{"formula": "monoclinic lanthanum monosilicate", "xc": "r2SCAN", "electron effective mass me* at 13° from a [mₑ]": 22, "electron effective mass along [010] [mₑ]": 24, "electron effective mass at 13° from the normal to the ab plane [mₑ]": 28}
{"formula": "ZnIn2S4", "sg": "R3m", "xc": "r2SCAN+rVV10", "in-plane (ab) electron effective mass [mₑ]": 0.19, "me* along c [mₑ]": 0.17}
{"formula": "TlSmW2O8", "sg": "C2/c", "xc": "r2SCAN", "electron effective mass at 20° from the normal to the ab plane [mₑ]": 1.0, "electron effective mass me* at 20° from a [mₑ]": 2.5, "electron effective mass along [010] [mₑ]": 5.0}
{"formula": "MgCdSeS", "sg": "P3m1", "xc": "r2SCAN+rVV10", "in-plane (ab) electron effective mass [mₑ]": 0.20, "me* along c [mₑ]": 0.21}
{"formula": "SO2", "sg": "Aea2", "xc": "r2SCAN+rVV10", "me* along c [mₑ]": 1.4, "electron effective mass along [010] [mₑ]": 2.9, "electron effective mass along the a axis [mₑ]": 5.4}
{"formula": "Sr2BiGaO6", "sg": "I4/m", "xc": "r2SCAN", "in-plane (ab) electron effective mass [mₑ]": 0.37, "me* along c [mₑ]": 0.32}
{"formula": "C8H14ClN3O4", "sg": "P-1", "xc": "r2SCAN+rVV10", "electron effective mass along the a axis [mₑ]": 3.0, "conduction-band effective mass 6° off the ac-plane normal [mₑ]": 41}
{"formula": "K3Zn2FeF9", "sg": "C2/m", "xc": "r2SCAN+U", "effective electron mass at 15° to the a* axis [mₑ]": 0.49, "electron effective mass along [010] [mₑ]": 0.50, "electron effective mass in a direction tilted 15 degrees from the c axis [mₑ]": 0.51}
{"formula": "KCm2NbO6", "sg": "C2/m", "xc": "r2SCAN", "electron effective mass along [010] [mₑ]": 1.3, "electron effective mass along an axis tilted 19 degrees from [101] [mₑ]": 18, "electron effective mass along an axis tilted 2 degrees from [10−1] [mₑ]": 31}
{"formula": "AuAlTe2", "sg": "P-1", "xc": "r2SCAN+rVV10", "conduction-band effective mass 8° off the ac-plane normal [mₑ]": 0.23, "electron effective mass in a direction tilted 11 degrees from the c axis [mₑ]": 0.56, "effective electron mass at 8° to the a* axis [mₑ]": 0.63}
{"formula": "NaLi2GaSb2", "sg": "Pmc2_1", "xc": "r2SCAN", "electron effective mass along the a axis [mₑ]": 0.31, "electron effective mass along [010] [mₑ]": 0.35, "me* along c [mₑ]": 2.3}
{"formula": "Pt(NH3)4Cl2", "sg": "I4/mmm", "xc": "r2SCAN+rVV10", "in-plane (ab) electron effective mass [mₑ]": 0.54, "me* along c [mₑ]": 0.78}
{"formula": "CsHoMnCl6", "sg": "P312", "xc": "r2SCAN+U+rVV10", "in-plane (ab) electron effective mass [mₑ]": 4.4, "me* along c [mₑ]": 22}
{"formula": "β-cesium monoantimonide", "sg": "P2_1/c", "xc": "r2SCAN+rVV10", "electron effective mass along [010] [mₑ]": 0.26, "electron effective mass in a direction tilted 2 degrees from the c axis [mₑ]": 0.95, "effective electron mass at 2° to the a* axis [mₑ]": 26}
{"formula": "C14H19N3O3", "sg": "P-1", "xc": "r2SCAN+rVV10", "electron effective mass along the a axis [mₑ]": 2.4}
{"formula": "K2Sb(SO4)F3", "sg": "P2_12_12_1", "xc": "r2SCAN", "electron effective mass along the a axis [mₑ]": 1.5, "electron effective mass along [010] [mₑ]": 26}
{"formula": "Li4PtIrO6", "sg": "C2", "xc": "r2SCAN", "electron effective mass along [010] [mₑ]": 30}
{"formula": "manganese(II) antimonate", "sg": "P321", "xc": "r2SCAN+U", "in-plane (ab) electron effective mass [mₑ]": 0.29, "me* along c [mₑ]": 0.34}
{"formula": "Li6CrO5Br", "sg": "I-4m2", "xc": "r2SCAN+U", "in-plane (ab) electron effective mass [mₑ]": 6.2, "me* along c [mₑ]": 2.1}
{"formula": "CrRhBr6", "sg": "C2", "xc": "r2SCAN+U+rVV10", "electron effective mass along an axis tilted 9 degrees from [101] [mₑ]": 1.1, "electron effective mass along [010] [mₑ]": 3.2, "electron effective mass along an axis tilted 10 degrees from [10−1] [mₑ]": 4.9}
{"formula": "Tl2BaTiF8", "sg": "P2/m", "xc": "r2SCAN", "electron effective mass along [010] [mₑ]": 12, "electron effective mass along an axis tilted 4 degrees from [10−1] [mₑ]": 13}
{"formula": "Pt2HfO6", "sg": "P-31m", "xc": "r2SCAN", "in-plane (ab) electron effective mass [mₑ]": 1.3, "me* along c [mₑ]": 0.72}
{"formula": "thallous hydroxide", "sg": "P2_1", "xc": "r2SCAN+rVV10", "electron effective mass along the a axis [mₑ]": 0.29, "electron effective mass along [010] [mₑ]": 0.36, "me* (⊥ ab) [mₑ]": 0.86}
{"formula": "MgNiSiO4", "sg": "Pnma", "xc": "r2SCAN+U", "electron effective mass along [010] [mₑ]": 3.1, "electron effective mass along the a axis [mₑ]": 25}